DFT results

Formula & Symmetry & Theory & Remark & Result \\
\hline
LiMnAs (lithium manganese arsenide) & P4/nmm & r2SCAN & - & ΔH_f -0.7 eV/atom \\
Ru7Si8 (ruthenium silicide) & Pm-3m & r2SCAN & - & density ρ 7.97 g/cm^3; energy relative to the most stable decomposition products 128 meV atom⁻¹; cohesive energy of the solid 5.94 eV/atom; density of states at the Fermi level 0.40 per eV per atom \\
CrZr2AsSe4 & P3m1 & r2SCAN+rVV10 & the magnetic order is undecided & net magnetic moment μ 0.4 μB per atom \\
MnFe6In3GaTiO18 & P312 & r2SCAN+U & - & density ρ 5.57 g/cm^3; energy relative to the most stable decomposition products 70 meV atom⁻¹ \\